According to r2SCAN+rVV10, the reaction GeH2(g) → GeH2* (addition to dangling bonds; the Ge atom bridges the two sites) at two neighbouring atoms of a step's edge (bare Si and bare Si) on otherwise H-covered Si(001)-2×1 with unrebonded SB steps (4.73 nm² cell) (remark: a structure isn't fully relaxed; one of the step's bonds has already formed) has a zero-point correction to the adsorption energy before reaction of 0.11 eV.

At the scalar-relativistic ωB97M-V level, the Sr–Ag pair (neutral atoms, isolated) (lowest-lying state found, measured from the free-atom dissociation limit) (remark: not checked against measurements) shows an interaction energy (0.7 Å apart) of 893.1 eV, an interaction energy (0.8 Å apart) of 541.5 eV, an interaction energy (0.9 Å apart) of 327.5 eV, an interaction energy (1 Å apart) of 202.3 eV, an interaction energy (1.1 Å apart) of 128.4 eV and an interaction energy (1.2 Å apart) of 83.29 eV.

According to r2SCAN on r2SCAN+rVV10 geometries, a Si atom (bonded to 4 H) of intact adsorbed SiH4 on bare (0001)-oriented β-Si3N4 surface (0.67 nm⁻² coverage) (remark: the surface is metastable, as it has a lower form; at best metastable, as a reacted form is lower) has a Bader charge of Si (ground state) of 2.58 e, a Bader charge of Si (with the core hole, counting its charge) of 1.66 e and an adsorbate's gain of Bader electrons with the core hole (which overstates the charge transfer) of 0.37.

At the B2GP-PLYP-D3(BJ)//ωB97X-D3(BJ) level, the gas-phase dissociative electron attachment e⁻ + Pd(allyl)(OH) → Pd(allyl) + OH⁻ (remark: not checked against measurements) shows a thermochemical threshold energy at 0 K of 1.78 eV.

According to binary-encounter-Bethe (BEB) theory on Hartree-Fock orbitals with an ωB97M-V threshold, gaseous InF2Br (name: bromodifluoroindium) (remark: not checked against measurements) has an electron-impact ionization rate coefficient (Maxwellian electrons, kT = 2 eV) of 1.2e-16 m³/s, an electron-impact ionization rate coefficient (Maxwellian electrons, kT = 3 eV) of 1.2e-15 m³/s, an electron-impact ionization rate coefficient (Maxwellian electrons, kT = 5 eV) of 8.9e-15 m³/s and an electron-impact ionization rate coefficient (Maxwellian electrons, kT = 10 eV) of 5.2e-14 m³/s.

According to HSE, a Ge dangling bond (backed by two Si and one Ge) with added H near the interface of SiO2 on relaxed Si0.75Ge0.25(001) (distance from interface 1 into the Si0.75Ge0.25: 1.4 Å) (remark: one site in one model; a lower structure may be missing; this method missed its lab check) has a binding energy (positive if bound) relative to interstitial H 8.6 Å into the Si0.75Ge0.25 (Fermi level at the VBM of Si0.75Ge0.25) of 1.63 eV, a binding energy (positive if bound) relative to interstitial H 8.6 Å into the Si0.75Ge0.25 (Fermi level at mid-gap of Si0.75Ge0.25) of 2.30 eV and a binding energy (positive if bound) relative to interstitial H 8.6 Å into the Si0.75Ge0.25 (Fermi level at the CBM of Si0.75Ge0.25) of 1.61 eV.

At the rev-vdW-DF2 level, Ir(PF3) adsorbed on Si-terminated IrSi(011) (axes b < a < c) shows a net Bader charge on the adsorbate of -0.66 e, a work function change on adsorption (one adsorbate per 1.57 nm²) of 0.21 eV and a highest harmonic wavenumber of the adsorbate of 827 cm-1.

At the B2GP-PLYP-D3(BJ)//ωB97X-D3(BJ) level, the gas-phase dissociative ionization e⁻ + BBr3(PMe3) → BBr2(PMe3)⁺ + Br + 2 e⁻ (remark: not checked against measurements) shows a thermochemical threshold energy at 0 K of 9.33 eV.

At the RPBE level, RuAl (CsCl-type) Σ9[1-10](221) STGB with Si on Ru sites (boundary loaded with 1.25 solute atoms per nm²) (remark: not checked against measurements) shows a segregation energy from the same sort of site in bulk RuAl (negative if bound) (most stable site) of -1.44 eV.

At the optB88-vdW//rev-vdW-DF2 level, SiH2Cl2_ads on molybdenum (111) (remark: the same calculation in rev-vdW-DF2 missed its lab check on binding energies; some starts fell apart, so it may be short-lived) shows a harmonic free energy of adsorption at 10 Pa (200 °C) of -0.77 eV, a harmonic free energy of adsorption at 10 Pa (300 °C) of -0.52 eV and a harmonic free energy of adsorption at 10 Pa (400 °C) of -0.27 eV.

According to HSE06 on r2SCAN geometries, an In atom (bonded to 5 O at 2.05 to 2.25 Å) (the higher in coupling of 2 such) in amorphous indium gallium zinc oxide with an atomic ratio of In:Ga:Zn = 4:2:3 (non-defective cell, melt-quench realization 6) (remark: such values missed their lab check, which had only other elements; a learned potential made the glass) has a quadrupole coupling C_Q of ¹¹⁵In of 219 MHz.

According to ωB97M-V//ωB97X-D3(BJ), the gas-phase dissociation Ti(vinyl)Cl3⁻ → Ti(vinyl)Cl2 + Cl⁻ (remark: not checked against measurements; unsure, as CCSD(T) disagrees) has a dissociation energy at 0 K of 2.83 eV.

At the ωB97M-V/SMD//B3LYP-D4 with 12 explicit outer waters level, the aqueous half-reaction [Ce(OH)(H2O)7]³⁺ + H2O + e⁻ ⇌ [Ce(OH)(H2O)8]²⁺ (remark: the method's mean absolute error on like measurements is 0.19 V) shows a standard reduction potential vs SHE of 1.57 V.

According to r2SCAN with spin–orbit coupling, CaZnSn (P63/mmc) (DFT-r2SCAN optimised crystal structure) has a ballistic conductance per area (across the (0001) plane) of 0.0339 ×10¹⁵ S/m², a ballistic conductance per area (across the (10-10) plane) of 0.0725 ×10¹⁵ S/m², a ballistic conductance per area (across the (11-20) plane) of 0.0742 ×10¹⁵ S/m² and a ballistic conductance per area (across the (10-11) plane) of 0.0676 ×10¹⁵ S/m².

At the a collision-limit estimate on ωB97M-V//PBE0-D3(BJ) with Lindemann falloff level, the gas-phase reaction AlH2(iPr-amd) → AlH2(CH3CH(CH3)NC(CH3)NCHCH3) + CH3 (iPr-amd: N,N'-diisopropylacetamidinate) (remark: not checked against measurements; a structure keeps a stray imaginary mode) shows a log10 of an upper bound on the rate constant in s⁻¹ (300 °C, in 100 Pa of N2) of -10.1.

According to r²SCAN, LaAuAl3 (I4mm) (DFT-r2SCAN optimised crystal structure) has a ballistic conductance per area (across the (001) plane) of 0.314 ×10¹⁵ S/m², a ballistic conductance per area (across the (100) plane) of 0.345 ×10¹⁵ S/m², a ballistic conductance per area (across the (110) plane) of 0.319 ×10¹⁵ S/m², a ballistic conductance per area (across the (101) plane) of 0.348 ×10¹⁵ S/m² and a ballistic conductance per area (across the (111) plane) of 0.325 ×10¹⁵ S/m².